{"compound": "gaseous WCl5(OSiMe3)", "system": "name: pentachloro(trimethylsiloxo)tungsten", "method": "binary-encounter-Bethe (BEB) theory on G0W0 levels//ωB97X-D3(BJ)", "remark": "not checked against measurements", "maximum total EI cross section [Å²]": 36.5, "electron ionization (EI) cross-section peak energy [eV]": 70}
{"compound": "gaseous BiPh3", "system": "name: triphenylbismuth", "method": "binary-encounter-Bethe (BEB) theory on Hartree-Fock orbitals with an ωB97M-V threshold", "remark": "this method missed its lab check", "maximum total EI cross section [Å²]": 42.4}
{"compound": "gaseous In(NEtMe)3", "system": "name: tris(ethylmethylamido)indium", "method": "binary-encounter-Bethe (BEB) theory on G0W0 levels//ωB97X-D3(BJ)", "remark": "this method missed its lab check", "maximum total EI cross section [Å²]": 40.0}
{"compound": "gaseous GaMe(OtBu)", "system": "name: (tert-butoxo)(methyl)gallium", "method": "binary-encounter-Bethe (BEB) theory on G0W0 levels//ωB97X-D3(BJ)", "remark": "this method missed its lab check", "maximum total EI cross section [Å²]": 20.2}
{"compound": "gaseous GaMe2Br", "system": "name: bromodimethylgallium", "method": "binary-encounter-Bethe (BEB) theory on Hartree-Fock orbitals with an ωB97M-V threshold", "remark": "this method missed its lab check", "maximum total EI cross section [Å²]": 12.8}
{"compound": "gaseous PMe2Ph", "system": "name: dimethyl(phenyl)phosphine", "method": "binary-encounter-Bethe (BEB) theory on G0W0 levels//ωB97X-D3(BJ)", "remark": "this method missed its lab check", "maximum total EI cross section [Å²]": 24.6}
{"compound": "gaseous SnCl2(NH2)2", "system": "name: diamidodichlorotin", "method": "binary-encounter-Bethe (BEB) theory on Hartree-Fock orbitals with an ωB97M-V threshold", "remark": "this method missed its lab check", "maximum total EI cross section [Å²]": 14.1}
{"compound": "gaseous TiMeF2", "system": "name: difluoro(methyl)titanium", "method": "binary-encounter-Bethe (BEB) theory on G0W0 levels//ωB97X-D3(BJ)", "remark": "not checked against measurements", "maximum total EI cross section [Å²]": 9.13, "electron ionization (EI) cross-section peak energy [eV]": 93}